hexagonal ZnSe (zinc selenide) (space group P6₃mc) | DFT-HSE06 | calculated band gap 2.5 eV [lab value: ZnSe (F-43m): band gap = 2.7 eV (p-type)]
tetragonal SiO₂ (space group I4̄2d), interstitial silver atom | DFT-r2SCAN | E_bind (single Ag interstitial) -3.35 eV | ΔV on adding one Ag atom 28.4 Å3 | change in total cell magnetisation on addition of one silver atom 1 Bohr magnetons